Simulation summary

At the r2SCAN, with independent particles level, TiFeCo2 in Fm-3m shows a film's extinction coefficient k at 248 nm of 3.03 and a film's refractive index n at 248 nm of 1.16. At the r2SCAN, with independent particles level, Ti2CuIn in P4/mmm shows a film's extinction coefficient k at 248 nm of 2.65 and a film's refractive index n at 248 nm of 2.52. According to r2SCAN, with independent particles, Sr2Au5Zn5 in Cmmm has a film's extinction coefficient k at 248 nm of 1.62 and a film's refractive index n at 248 nm of 1.36. At the r2SCAN, with independent particles level, Sr2CoO3 in Immm shows a film's extinction coefficient k at 248 nm of 0.66 and a film's refractive index n at 248 nm of 1.96. According to r2SCAN+U with the gap of HSE06, with independent particles, spinel MnFe2O4 in Fd-3m has a film's extinction coefficient k at 248 nm of 0.79 and a film's refractive index n at 248 nm of 1.75. At the r2SCAN+U with the gap of HSE06, with independent particles level, Na3Cu2FeO6 in C2/m shows a film's extinction coefficient k at 248 nm of 0.90 and a film's refractive index n at 248 nm of 1.34. At the r2SCAN+rVV10, with independent particles level, In3Te2 in R-3m shows a film's extinction coefficient k at 248 nm of 2.14 and a film's refractive index n at 248 nm of 1.11. At the r2SCAN+D4, with independent particles level, Sb8S3 in R-3m shows a film's extinction coefficient k at 248 nm of 2.67 and a film's refractive index n at 248 nm of 1.20. At the r2SCAN, with independent particles level, B2 FeCo in Pm-3m shows a film's extinction coefficient k at 248 nm of 2.44 and a film's refractive index n at 248 nm of 0.92. At the r2SCAN+rVV10, with independent particles level, NiAsSe in P2_13 shows a film's extinction coefficient k at 248 nm of 2.33 and a film's refractive index n at 248 nm of 1.85. At the r2SCAN, with independent particles level, Pd3S2 in R32 shows a film's extinction coefficient k at 248 nm of 1.08 and a film's refractive index n at 248 nm of 1.93. According to r2SCAN+U with the gap of HSE06, with independent particles, Mn3Ga2O8 in C2/m has a film's extinction coefficient k at 248 nm of 0.77 and a film's refractive index n at 248 nm of 2.48.